{"formula": "AlAs2Ga3Sb2", "sg": "Pmm2, No. 25", "xc": "r2SCAN meta-GGA", "unit cell dimension a [Å]": 4.187, "b [Å]": 8.373, "lattice constant c [Å]": 11.78, "mass per unit volume [g cm⁻³]": 5.063, "average nearest-neighbor distance ⟨d_NN⟩ [Å]": 2.543, "shortest bond length from Al to its first coordination sphere [Å]": 2.487}
{"formula": "ZrMoN2", "sg": "P-3m1", "case": "-1.5% biaxial strain in the (11-20) plane", "xc": "DFT-LDA", "DOS within ~0.2 eV of E_F [states/eV per atom]": 0.331}
{"formula": "AgAl2CuSe4", "sg": "I-4, No. 82", "case": "-2% equibiaxial strain in (001)", "xc": "MACE-MPA-0+D3(BJ) (machine-learned potential)", "energy difference ΔE with respect to the unstrained lattice [meV/atom]": 3.296, "mean in-plane stress σ_∥ (positive = tensile) [GPa]": -1.204}
{"formula": "GeN2OTi", "sg": "Cc, No. 9", "case": "+0.75% shear, axes [001] and [100]", "xc": "GLLB-SC", "remark": "doubtful", "electron effective mass m* [mₑ]": 2.34}
{"formula": "IrMoSi", "sg": "F-43m, No. 216", "xc": "DFT (PBE)", "atomic volume [Å³ per atom]": 16.7}
{"formula": "MgCd2Zn3Se6", "sg": "P31m", "case": "-1.2% uniaxial strain along [1-100]", "xc": "PET-OMAD-S+D3(BJ) (machine-learned potential)", "energy difference ΔE with respect to the unstrained lattice [meV/atom]": 0.591, "stress along the uniaxial loading direction (positive for tension) [GPa]": -0.657}
{"formula": "ordered PtSb0.5As0.5", "sg": "P-6m2, No. 187", "case": "-2% equibiaxial strain in (0001)", "xc": "DFT (PBEsol)", "remark": "doubtful", "average band velocity magnitude at E_F [10⁵ m/s]": 6.231}
{"formula": "As4BaIn4Sr", "sg": "P-3m1, No. 164", "xc": "DFT (PBEsol)", "remark": "doubtful: it includes the strain energy of another functional's geometry", "formation enthalpy [eV atom⁻¹]": -0.59}
{"formula": "MnTe (manganese monotelluride)", "sg": "I-4m2, No. 119", "experiment": "MnTe (NiAs type, P63/mmc): ordered moment 5 μB (for Mn)", "xc": "HSE06 hybrid DFT", "largest atomic spin magnetic moment [μ_B]": 4.404}
{"formula": "NiP4Pb3", "sg": "I-42m, No. 121", "case": "-2% equibiaxial strain in (100)", "xc": "DFT (PBE)", "DOS within ~0.2 eV of E_F [states/eV per atom]": 0.279, "energy difference ΔE with respect to the unstrained lattice [meV/atom]": 4.373, "mean in-plane stress σ_∥ (positive = tensile) [GPa]": -1.332}
{"formula": "Si5Sn", "sg": "P21/m, No. 11", "xc": "GFN1-xTB (tight binding)", "atomic volume [Å³ per atom]": 23.3}
{"formula": "ordered Ta0.2Nb0.8C", "sg": "R-3m, No. 166", "case": "+0.75% shear, axes [11-20] and [0001]", "xc": "DFT (PBE)", "DOS within ~0.2 eV of E_F [states/eV per atom]": 0.386, "energy difference ΔE with respect to the unstrained lattice [meV/atom]": 0.486, "tangential stress [GPa]": 1.823}